Calculated properties

HSE06 gives Na substituting for Mg next to Li substituting for Mg (Na_{Mg}–Li_{Mg}) in magnesium oxide (charge 0, spin 1, about C2v symmetry, nucleus: Mg with 6 O at 2.07 to 2.15 Å, 2.15 Å from the atom with the most spin, mean of 4 alike) (remark: HSE06, which gave the structure, may spread the hole too far) an e²qQ/h for ²⁵Mg of 3.45 MHz, a η_EFG of 0.13, a net spin within the atom's Voronoi cell of -0.006 electrons, a Ns↑ − Ns↓ in the atom's PAW sphere of -0.001 electrons, a p-orbital spin population in the atom's PAW sphere of -0.001 electrons and an integrated d spin density inside the atomic PAW sphere of -0.001 electrons. r2SCAN predicts that Fe on Ga's site next to P on N's site in wurtzite GaN [P63mc] (charge -1, Cs symmetry, atom: the defect's P, with 3 Ga and 1 Fe as neighbours) has a maximum eigenvalue of the atom's 3×3 on-site Hessian block (all other atoms frozen) of 21.2 eV/Å², an on-site force constant along the intermediate principal axis (all other atoms fixed) of 20.6 eV/Å² and a smallest eigenvalue of the on-site force-constant matrix with all other atoms held fixed of 19.1 eV/Å². r2SCAN+rVV10//rev-vdW-DF2 predicts that MoF₅* + Si* → MoF₄* + SiF* on tetragonal MoSi₂(110) with mixed Mo/Si termination (remark: this method puts whole depositions too far uphill) has a reaction energy at infinite separation of the adsorbed species of -0.80 eV. r2SCAN predicts that a Zn atom (neighbours O at 1.93, 1.94 and 1.94 Å; H at 1.66 Å; nearest metal Zn at 2.80 Å; 1.66 Å from the defect) at an O vacancy with one H 2.4 Å away (charge -1; as H on metal; the missing O was bonded to 3 In and 1 Ga; the metals nearest to the vacant site are Ga at 1.4 Å, In at 1.9 Å, In at 2.1 Å, In at 2.5 Å and Ga at 3.4 Å) in InGaZnO₄ (amorphous) (remark: such values missed their lab check; a learned potential made the glass; it may ionize in a larger cell; metals trap two of the electrons, and in HSE06 such forms are almost never as stable as charge +1) has an electric quadrupole interaction constant C_Q(⁶⁷Zn) of -12.3 MHz and a quadrupolar asymmetry of 0.89. PBE0-D3(BJ)/SMD//B3LYP-D4 predicts that the wet-etch reaction in which liquid water breaks the Si-Si bond of silicon modeled as a Si(OH)₃-Si(SiH₃)₃ cluster (3 further explicit waters, in pure water, an alternative to the lowest path found, associative path) (remark: this method missed its lab check) has a Gibbs energy of activation at 25 °C taken as the largest increase from the reactants or any preceding minimum of 73.9 kJ/mol. RPBE + harmonic transition-state theory on rescaled rev-vdW-DF2 geometries and vibrations gives H diffusion into the Al-terminated NiAl(100) surface (1.5 H atoms/nm², from its most stable site up to 2.15 Å deep to that 2.15 to 4.3 Å deep, no tunneling) (remark: not checked against measurements) a common logarithm of the first-order rate constant (s⁻¹) at 200 °C of 8.9, a common logarithm of the first-order rate constant (s⁻¹) at 300 °C of 9.6 and a common logarithm of the first-order rate constant (s⁻¹) at 400 °C of 10.2. B3LYP-D4/C-PCM predicts that the intermediate in the aqueous oxidation of the Si-H bond of SiH2(GeH3)-H (a cluster model of SiGe) by peracetic acid with HF (3 further explicit waters, etchant at 1 mol/L, its parts already together, multistep oxidation; at this point: adduct) has a Si–H distance to the leaving group of 1.491 Å, a Si–O bond distance (new bond) of 2.031 Å and a new bond–leaving group bond angle of 78 degrees. rev-vdW-DF2 predicts that interstitial H in the Mo(100) subsurface (the most weakly bound atom of an adsorbed layer of 15.1 H atoms/nm² (12 per cell), with the others left on the surface, most stable site 2.15 to 4.3 Å deep) has a Δr_max of the host atoms (due to all H in the cell) of 0.35 Å and a H-induced host strain energy (supercell total for all H atoms) of 1.00 eV. RPBE//r2SCAN+rVV10 predicts that the etch step SOCl2(g) → Cl (on 1 Hf) + SOCl (on 1 Hf and 1 O), with the surface's O-Hf formed, and Hf-O parted (SOCl2 breaking its S-Cl bond) on amorphous HfO₂ at zero adsorbate coverage (1.19 nm² cell) (remark: not checked against measurements; one patch of a glass that a learned potential made) has a ΔE_ads before reaction (negative if bound) of -0.36 eV and a ΔE_rxn (separated reactants → product) of -1.07 eV. TASK gives H at a regular Si–Si bond near the interface of SiO₂ on Si₀.₇₅Ge₀.₂₅(001) held at the Si lattice constant by strain (1.6 Å into the Si0.75Ge0.25 from interface 1) (remark: one site in one model; shallow levels aren't counted; its depth differs with its charge) an equilibrium charge state with EF = E_VBM of Si₀.₇₅Ge₀.₂₅ of 1 e and a stable charge q at the Si₀.₇₅Ge₀.₂₅ conduction-band edge Fermi level position of -1 e. harmonic transition-state theory on r2SCAN+rVV10//rev-vdW-DF2 gives WCl* dissociation into W* and Cl* on O-precovered, Si-terminated tetragonal WSi₂(112) (14.5 O/nm²) (1.24 nm² cell) (remark: the same calculation in rev-vdW-DF2 missed its lab check on clean surfaces' barriers; the surface itself rearranges; the layer rearranges into a higher form than its reference, and a lower one may exist; the layer has a lower arrangement that the search missed; the barrier may be too high, as the path starts above the reactants' lowest state; may include a further rebuilding of the surface; no saddle, and the path may rise further) a log10 kf(200 °C) in s⁻¹ of 0.5, a log10 kf(300 °C) in s⁻¹ of 2.5 and a log10 kf(400 °C) in s⁻¹ of 4.0. PBEsol predicts that the band of the O-C stretch of CH bonded to two C and O (mixed with the rock of CH3 bonded to C; the higher in wavenumber of 2 such; one mode per cell) at the reacting site after the step O-SiMe3* + [AlMe2(OiPr)]2 → O-Al2Me3(OiPr)2* + SiMe4 (earlier: SiMe3(NMe2) binds at O-H and loses NMe2 as HNMe2) on α-cristobalite SiO2(101) with 4.9 single silanols per nm² (1.6 nm² cell) (remark: the product may have lower forms) has an average length of the stretching bonds of 1.448 Å. r2SCAN gives a Zn atom (bonded to 5 O; to 4 O without the defect; 2.57 Å from the defect) at an O vacancy holding one H (charge -1; as H on metal; the missing O was bonded to 2 Ga; nearest metals Ga at 1.9 Å, Ga at 2.3 Å, Zn at 2.6 Å, Ga at 2.9 Å and Zn at 3.0 Å) in a-InGaZnO (In:Ga:Zn = 1:4:1) (remark: not checked against measurements; a learned potential made the glass; metals trap two of the electrons, and in HSE06 such forms are almost never as stable as charge +1; without the cell's charged background, about 0.2 eV higher per unit of positive charge; with the core hole its sign may differ) an initial-state Zn 1s core-level binding energy shift relative to the Zn average in the defect-free film of -0.13 eV and an initial-state Zn 1s core-level binding energy shift relative to the same atom in the defect-free structure of -0.41 eV. r2SCAN with semicore states gives an O atom (bonded to 3 In and 1 Zn at 2.03 to 2.23 Å) in amorphous In-Ga-Zn oxide (In:Ga:Zn = 10:1:1) (defect-free, quenched sample 5) (remark: such values missed their lab check; a learned potential made the glass; the sign means little, as η is near 1) a C_Q(¹⁷O) of 2.60 MHz. ωB97M-V//r2SCAN+rVV10 gives the reaction O-H* + TiCp(OMe)3 → O-Ti(C5H5)(OMe)2* + MeOH (first ligand exchange) on OH-terminated anatase TiO₂(001) with 4.7 terminal OH groups per nm² (1.28 nm² cell) (remark: r2SCAN+rVV10 missed its lab check on barriers; a higher saddle may lie on the way; a lower path may exist) an activation barrier from the adsorbed state of 0.82 eV, an apparent barrier referenced to separated reactants of -0.64 eV, a reverse activation barrier measured from the adsorbed final state of 0.37 eV and an overall energy barrier including desorption (largest rise from any state to a later one) of 0.87 eV. B3LYP-D4/C-PCM with no outer waters predicts that aqueous [VOF2(OH)2]²⁻ (distorted trigonal bipyramidal, doublet) has a minimum vanadium-to-fluorine bond distance of 1.931 Å, a V–F bond length (max) of 1.941 Å, a d(V–O_oxo) of 1.635 Å and a V–OH bond length of 1.923 Å.